Computed values

Within r2SCAN+rVV10, C9H14F6N3P (P-1) is found to have an electrons per atom (filled shells, N 2p) of 3.2, a band centre from the valence band top (filled shells, N 2p) of -4.31 eV, an electrons per atom (filled shells, F 2p) of 5.6 and a band centre from the valence band top (filled shells, F 2p) of -4.48 eV.

Within r2SCAN meta-GGA, YHf2N3 (P-3m1) is found to have a plasma frequency of 6.73 eV, a rms Fermi velocity of 9.31 ×10⁵ m/s, a resistivity times mean free path of 10.5 ×10⁻¹⁶ Ω m², a lowest plasma frequency of 6.70 eV, a highest plasma frequency of 6.79 eV and a resistivity times mean free path along best axis of 10.4 ×10⁻¹⁶ Ω m².

Within r2SCAN meta-GGA, AgPd(IO3)3 (P-1) is found to have an elastic constant (C44) of 9.4 GPa, an elastic constant (C55) of 15.0 GPa, an elastic constant (C66) of 19.6 GPa, an elastic constant (C14) of 0.8 GPa, an elastic constant (C15) of 6.5 GPa and an elastic constant (C16) of 2.8 GPa.

PdNb2O6 (C2/c) was studied in r2SCAN meta-GGA, where its energy above hull equals 67 meV/atom, its cohesive energy equals 6.09 eV/atom and its density equals 5.48 g/cm³.

Within r2SCAN+U, Sr3Fe2HfO9 (P-3m1) is found to have a site moments (Fe) of 3.49 μB.

C18H26K2N2O4S4 (P-1) was studied in r2SCAN+rVV10, where its shear modulus equals 9.4 GPa, its Young's modulus equals 23.8 GPa, its Poisson ratio equals 0.27, its density equals 1.56 g/cm³, its hydrostatic bulk modulus equals 16.1 GPa and its universal anisotropy index equals 1.0.

Na4Pu3VS8 (R-3m) was studied in HSE06 hybrid DFT, where its theoretical band gap equals 1.12 eV.

Within r2SCAN + spin-orbit coupling, CaAs2O6 (P-31m) is found to have a valence spin splitting of 0.00 meV, a valence spin splitting coefficient α of 0.00 eV Å, a conduction spin splitting of 0.00 meV and a conduction spin splitting coefficient α of 0.00 eV Å.